a shorted capacitor of polar (Pca21) Hf0.5Zr0.5O2 (001) between Mo(110) electrodes, 8 cation planes thick, ordered alloy, bcc Mo strained to fit the film, abrupt single-domain model, polarization counted from cubic fluorite, with 1/2 O removed for each outermost cation at its top interface, polarized toward the top interface | TASK on r²SCAN+rVV10 geometries (remark: not checked against measurements) | out-of-plane electric field in the film (negative if it opposes the polarization) -3.2 MV/cm
amorphous In-Ga-Zn oxide (In:Ga:Zn = 1:1:4), Zn atom (bonded to 3 O; to 4 O without the defect; 1.79 Å from the defect) at an O vacancy holding one H (charge -1; as H on metal; the missing O was bonded to 1 In and 2 Zn; nearest metals Zn at 1.6 Å, Zn at 1.8 Å, In at 1.8 Å, In at 2.8 Å and Zn at 2.8 Å) | DFT-r2SCAN (remark: not checked against measurements; a learned potential made the glass; metals trap two of the electrons, and in HSE06 such forms are almost never as stable as charge +1; without the cell's charged background, about 0.2 eV higher per unit of positive charge; with the core hole its sign may differ) | initial-state Zn 1s binding-energy shift (relative to its element's mean in the defect-free film) 1.04 eV | initial-state Zn 1s binding-energy shift (relative to the same atom without the defect) 0.89 eV
InGaZnO4 (space group P2/m), Li on Zn's site next to Sn on In's site, with its cations ordered, on the In site with 6 O neighbours at a mean 2.19 Å, net spin 1 μB at charge +1 and 0 μB at charge 0, in a metastable form at charge +1 | HISS (remark: the pair isn't bound at some charges; from an extrapolated curve; such barriers missed their lab check, and real ones can be far lower) | Marcus capture barrier (electron capture at charge +1) 0.77 eV | classical capture barrier from the configuration-coordinate curves (hole capture at charge 0) 0.05 eV | Marcus capture barrier (hole capture at charge 0) 0.06 eV
pristine Ru(0001) slab, band of the C-H stretch of CH3 bonded to N (the highest in wavenumber of 7 such; 2 modes per cell) at the reacting site after the step Ta(NMe2)5 → Ta(NMe2)4* + NMe2*, 1.0 nm² supercell | rev-vdW-DF2 (remark: the product may have lower forms) | mean length of the stretching bonds 1.092 Å
R-type GaS bilayer shifted halfway from AbbA BccB to AbbA CaaC stacking, in-plane lattice strained -2% along both axes, site letters run upward, cations lowercase and anions uppercase | optB86b-vdW (remark: not checked against measurements) | energy relative to AbbA BccB stacking 12.15 meV per unit cell | interlayer spacing between the facing atomic planes 3.258 Å
Mo–O bond cleavage in MoO₂(OH)-OMoO₂OH (a cluster model of MoO₃) by HF₂⁻ in aqueous solution, with 6 extra explicit water molecules and 1 M etchant, route where the new group first attaches to the metal | ωB97M-V/C-PCM//B3LYP-D4 (remark: this method missed its lab check; the metal has fewer neighbors than in many solids, so may react far more easily than its film; the metal may hold too few waters; ωB97M-V's barriers on metals are below measured ones; forms with a further bridge, which can be much lower, were left out) | Gibbs energy barrier at 25 °C (largest rise from the reactants or any minimum reached first) 34.1 kJ/mol | log10 of the Eyring rate per bond in s⁻¹ (25 °C, 1 mol/L of etchant) 6.8
decomposition of surface-bound HCOOH to surface-bound COOH and H on Ir(111) with 7.8 coadsorbed CO per nm², 1.03 nm² surface supercell | RPBE//rev-vdW-DF2 (remark: not checked against measurements; the layer rearranges into a higher form than its reference, and a lower one may exist) | reaction energy (each species adsorbed separately) -0.18 eV
gaseous Ge(SiH3), name: (silyl)germanium | G0W0@ωB97X-D3(BJ)//ωB97X-D3(BJ) (remark: not checked against measurements) | binding energy of occupied level 1 (counted from the highest, with levels of like energy grouped) 7.7 eV | binding energy of occupied level 2 (counted from the highest, with levels of like energy grouped) 8.8 eV | binding energy of occupied level 3 (counted from the highest, with levels of like energy grouped) 9.2 eV | binding energy of occupied level 4 (counted from the highest, with levels of like energy grouped) 12.5 eV | binding energy of occupied level 5 (counted from the highest, with levels of like energy grouped) 14.8 eV | binding energy of occupied level 6 (counted from the highest, with levels of like energy grouped) 15.6 eV
rock-salt Al₀.₇₅Sc₀.₂₅N co-doped with 8.33 at.% Zn and 8.33 at.% Ti (cation basis), zero stress, one Al₂₈Sc₁₂Ti₄Zn₄N₄₈ special quasirandom structure (SQS) | DFT-PBEsol (remark: not checked against measurements) | lattice constant a 4.206 Å
Sb replacing Si at the (211) twin in C11b-structured WSi₂, solute on the Si site 2.0 Å away from the interface plane, boundary area of 0.85 nm² per solute atom | DFT-r2SCAN (remark: not checked against measurements) | segregation energy from a substitutional site in bulk WSi2 (negative if bound) 0.08 eV
TiC (space group Fm3̄m, no. 225), He in an interstitial position, lowest-energy site, He kicks out C and occupies its site, He coordinated by 6 Ti and 4 C, host C displaced off-lattice | DFT-r2SCAN | Bader charge of He -0.11 e | Bader volume of He 5.2 Å³
amorphous In-Zn mixed oxide with a molar In-to-Zn ratio of 1:1, O atom (of a hydroxyl; neighbours Zn at 2.05 Å (which has 5 O), Zn at 2.05 Å (4 O); H at 0.974 Å; 0.97 Å from the defect) at interstitial H (charge -1; as a hydroxyl; nearest metals Zn at 2.5 Å, Zn at 2.7 Å, In at 2.8 Å, In at 2.8 Å and In at 3.0 Å) | HSE06 ΔSCF on r²SCAN geometries (remark: a learned potential made the glass; it may ionize in a larger cell; metals trap two of the electrons, and in HSE06 such forms are almost never as stable as charge +1; without the cell's charged background, about 0.2 eV higher per unit of positive charge) | core-level O 1s binding-energy shift (relative to its element's mean in the defect-free film) 0.09 eV
amorphous In-Ga mixed oxide with a molar In-to-Ga ratio of 3:1, O atom (bonded to 2 In and 1 Ga; to 1 In and 2 Ga without the defect; 2.52 Å from the defect) at interstitial H (charge -1; as H on metal; nearest metals Ga at 1.6 Å, In at 2.3 Å, In at 3.0 Å, Ga at 3.4 Å and In at 3.5 Å) | DFT-r2SCAN (remark: not checked against measurements; a learned potential made the glass; usually not the lowest form at this charge; includes a lasting rearrangement of the glass; without the cell's charged background, about 0.2 eV higher per unit of positive charge; with the core hole its sign may differ) | initial-state O 1s binding-energy shift (relative to its element's mean in the defect-free film) -0.25 eV | initial-state O 1s binding-energy shift (relative to the same atom without the defect) -0.39 eV
H/Si(001)-(2×1) (fully covered apart from the reacting sites), band of the umbrella of GeH3 bonded to Si (one mode per cell) at the reacting site after the step Ge2H6(g) → GeH3* + GeH3* (at the two atoms of one dimer (bare Si and bare Sn)), 2.4 nm² supercell | r²SCAN+rVV10 (remark: not checked against measurements; the product may have lower forms) | infrared intensity (per cell, field normal to the surface) 120 km/mol
β-Si₃N₄ (space group P6₃/m, no. 176), defect pair of P incorporated on the Si sublattice and P incorporated on the Si sublattice, net spin moment: 1 μB for charge -1, 0 μB for charge -2 | DD-r²SCAN (remark: it has rearranged away from the named sites; one charge is never the lowest (negative U)) | transition level above valence band (-1/-2) 4.92 eV | transition level below conduction band (-1/-2) 2.03 eV
substrate-free HfO₂ film 6 cation layers thick, cut parallel to the (010) plane of the non-polar Pbcn crystal, top and bottom surfaces each with 2 H₂O added per 25 Å², Miller indices of the 4.9 × 5.7 × 5.2 Å cell | PBEsol on r²SCAN+rVV10 geometries (remark: not checked against measurements) | energy of the crystal that it was cut from relative to the bulk monoclinic (P21/c) phase 133.1 meV per cation
SiH2I adsorbed on Si-terminated NbSi2(10-12) precovered with 16.9 Nb per nm², 1.53 nm² cell | rev-vdW-DF2 (remark: this method missed its lab check on clean surfaces; an adsorbed state may be short-lived; the layer has a lower arrangement that the search missed; the layer is metastable) | formation energy (against SiH4(g), HI(g) and H2(g)) -3.03 eV
amorphous In-Zn mixed oxide with a molar In-to-Zn ratio of 1:2, O atom (of a hydroxyl; neighbours Zn at 1.92 Å (which has 4 O), In at 2.14 Å (4 O); H at 0.984 Å; 0.98 Å from the defect) at interstitial H (charge -1; as a hydroxyl; nearest metals Zn at 2.4 Å, Zn at 2.4 Å, In at 2.6 Å, In at 2.7 Å and Zn at 2.7 Å) | r²SCAN ΔSCF (remark: a learned potential made the glass; it may ionize in a larger cell; metals trap two of the electrons, and in HSE06 such forms are almost never as stable as charge +1; includes a lasting rearrangement of the glass; without the cell's charged background, about 0.2 eV higher per unit of positive charge) | core-level O 1s binding-energy shift (relative to its element's mean in the defect-free film) 1.38 eV
amorphous In-Ga-Zn oxide (In:Ga:Zn = 1:2:1), Ga atom (with a share of the trapped electrons; neighbours O at 1.84, 1.91 and 2.02 Å; nearest metal Ga at 2.43 Å; 2.09 Å from the defect) at an O vacancy holding one H (charge -1; as H on metal; the missing O was bonded to 2 Ga and 1 Zn; nearest metals Ga at 1.4 Å, Ga at 2.1 Å, Zn at 2.6 Å, Ga at 2.9 Å and Ga at 3.1 Å) | LAK ΔSCF on r²SCAN geometries (remark: not checked against measurements; a learned potential made the glass; it may ionize in a larger cell; metals trap two of the electrons, and in HSE06 such forms are almost never as stable as charge +1; without the cell's charged background, about 0.2 eV higher per unit of positive charge) | core-level Ga 2p binding-energy shift (relative to its element's mean in the defect-free film) -0.73 eV
zincite (ZnO), Sb incorporated on the Zn sublattice, net magnetization 0 μB (q = +3), 1 μB (q = +2), metastable geometry for q = +2 | HISS (remark: one charge is never the lowest (negative U); such values missed their lab check) | relaxation energy (charge +3, from the geometry of charge +2) 1.27 eV | Huang Rhys factor (charge +3, from the geometry of charge +2) 21 | effective phonon energy (charge +3, along the +3/+2 configuration coordinate) 58 meV | effective phonon energy (charge +2, along the +3/+2 configuration coordinate) 43 meV | emission width at 0 K (hole capture at charge +2) 0.64 eV
TiN(111) with NH adsorbed at 100% of the lattice positions that the next N atoms would occupy, surface N atom (bonded to H and 3 Ti, and to Mg of the adsorbate; 0.1 Å above the adsorbate-free surface's top heavy atom; one of 2 alike) beside the adsorbed product of the step N-H* + MgCp2 → N-Mg(C5H5)* + CpH, adsorbate coverage of 1.08 per nm² | RPBE ΔSCF on r²SCAN+rVV10 geometries (remark: its lab check passed, but had no case like this; an idealized termination; the product may have lower forms) | core-level N 1s binding energy (from the Fermi level, calibrated to one measured line) 396.83 eV | core-level N 1s binding-energy shift (relative to the substrate's own line) -0.39 eV
product complex of the gas-phase ligand exchange Al(CH3CH(CH3)O)(CH3)2 + Ga(CH3)3 → Al(CH3)3 + Ga(CH3CH(CH3)O)(CH3)2, S = 0 | r²SCAN-D4//ωB97X-D3(BJ) (remark: not checked against measurements) | enthalpy at 298 K relative to the separated reactants -115.2 kJ/mol
Si₀.₅Ge₀.₅(100) (2×1) reconstruction with one Cl on each atom of the dimers, etch step Cl2(g) → Cl (held as an anion, near the surface but with no covalent bond to it) + Cl (on the site's own Ge and its neighbour Si), with the surface's Ge-Si (the named bond) parted (the first reaction of Cl2 near the Ge-Si dimer bond of (*Si)2(*SiCl)GeCl), near the site: one Si atom starts bonded to Cl at 2.04, Ge at 2.38, Ge at 2.39, Ge at 2.46 Å, 1.22 nm² cell | RPBE//r²SCAN+rVV10 (remark: r2SCAN+rVV10 missed its lab check on barriers; another bond may react more easily; one random arrangement of the alloy) | activation barrier (from the adsorbed state) 1.01 eV | transition-state energy (relative to the separated reactants) 1.13 eV | reverse barrier 0.40 eV | overall barrier (largest rise from any state to a later one) 1.13 eV
α-Al₂O₃, defect pair of C incorporated on the Al sublattice and Ge incorporated on the Al sublattice, charge +1, spin 1/2, about C3 symmetry, nucleus: Al with 6 O at 1.84 to 1.97 Å, 2.84 Å from the atom with the most spin, mean of 3 alike | DD-PBE0 on HSE06 geometries | quadrupole coupling eQVzz/h of ²⁷Al 5.67 MHz | net spin on the atom (in its Voronoi cell) 0.001 electrons
monoclinic ZrO₂ (space group P2₁/c, no. 14), Be incorporated on the Zr sublattice, charge -1, spin 1/2, about C1 symmetry, nucleus: O with 3 Zr at 2.12 to 2.27 Å and 1 O at 2.19 Å, with the most spin | DFT-HSE06 (remark: this charge is never the stable one) | isotropic ¹⁷O hyperfine coupling a -38.3 MHz | axial ¹⁷O hyperfine coupling b (A∥ = a + 2b) -103 MHz | quadrupole coupling eQVzz/h of ¹⁷O -10.7 MHz | field-gradient asymmetry η 0.10 | net spin on the atom (in its Voronoi cell) 0.656 electrons | net s spin on the atom (in its PAW sphere) 0.009 electrons
4H-SiC, defect pair of Be incorporated on the Si sublattice and Mg incorporated on the Si sublattice, 4H polytype, charge -1, spin 1/2, on the hexagonal site of Si and the hexagonal site of Si, about C1 symmetry, nucleus: Si with 4 C at 1.84 to 1.91 Å, 1.87 Å from the atom with the most spin | DFT-HSE06 (remark: may be spin-contaminated) | net spin on the atom (in its Voronoi cell) 0.004 electrons | net s spin on the atom (in its PAW sphere) -0.004 electrons | net p spin on the atom (in its PAW sphere) -0.004 electrons | net d spin on the atom (in its PAW sphere) 0.010 electrons
amorphous TiO₂ with one added Ge atom, net charge +4, mean of the cells | PBEsol on r²SCAN geometries (remark: not checked against measurements; a learned potential made the glass; a lower path may be missing) | barrier to migrate 10 Å from its lowest site 2.70 eV
V_As+F defect near the interface of a pseudomorphic In₀.₅Ga₀.₅As film on InP(001), in the In₀.₅Ga₀.₅As, 0.8 Å away from interface 1 | DFT-HSE06 (remark: one site in one model) | net spin moment (charge state +1) 1 μB | length of the F atom's shortest bond, to Ga (charge state +1) 1.926 Å | intrinsic atomic orbital (IAO) charge of the F atom (charge state +1) -0.53 e | largest Hirshfeld spin of one atom, on In (charge state +1) 0.26 μB
bare Cu(100), C atom (in CO; bonded to O, and to 4 Cu of the surface) of reacted Mo(CO)6 (split into C5MoO5 (on Cu) and CO (on Cu)), coverage 0.99 per nm² | PBEsol ΔSCF on r²SCAN+rVV10 geometries (remark: not checked against measurements; other products may be lower) | core-level C 1s binding-energy shift (relative to C bonded to O and Mo in gaseous hexacarbonylmolybdenum, after adding the adsorbate-free surface's work function) -3.14 eV
amorphous GeSe, one Ar atom, at one cell's bottleneck, centred 2.47 Å from the nearest atom of the undisturbed glass, closest contact Ar to Se 3.08 Å | rev-vdW-DF2 on r²SCAN+rVV10 geometries (remark: not checked against measurements; a learned potential made the glass; bonds of the glass change; what the saddle joins is unconfirmed; the barrier is only a lower bound for its path; a lower path may be missing) | barrier to permeation (highest point of the easiest path through the glass, relative to the free gas) 1.68 eV | barrier to diffusion (highest point of the easiest path through the glass, relative to the lowest site) 1.35 eV
reaction CpIn(g) + CH₃OH(g) → In(CH₃O)(g) + C5H6(g) | ωB97X-D3(BJ) | activation entropy at 298 K and 1 bar (from separated reactants, singlet path) -139.8 J/(mol K) | zero-point contribution to the activation enthalpy (from separated reactants, singlet path) -10.2 kJ/mol
aluminum- and fluorine-doped tetragonal Hf₀.₅Zr₀.₅O₂ (space group P42/nmc) with Al on 6.25% of the cation sites and F on 3.12% of the anion sites, zero stress, one Hf₁₅Zr₁₅Al₂O₆₂F₂ special quasirandom structure (SQS) | DFT-HSE06 (remark: not checked against measurements; the tetragonal cell is distorted, and is tetragonal only on average) | shortest edge of the pseudocubic cell 5.053 Å | middle edge of the pseudocubic cell 5.064 Å | longest edge of the pseudocubic cell 5.212 Å